First-principles data

CoFeN2 (P-4m2), (101) surface by r²SCAN => surface energy 1.28 J/m2
(110)-oriented tetragonal Mo5Si3 surface (I4/mcm, tetragonal) by r²SCAN => surface energy 2.47 J/m2
(10-11)-oriented rhombohedral Ir2Sc2Sr3Ba3O12 surface (R32, rhombohedral) by r²SCAN (remark: may be polar) => surface energy 1.32 J/m2
(10-10)-oriented hexagonal Ga2Mo2C surface (P63/mmc, hexagonal) by r²SCAN => surface energy 1.59 J/m2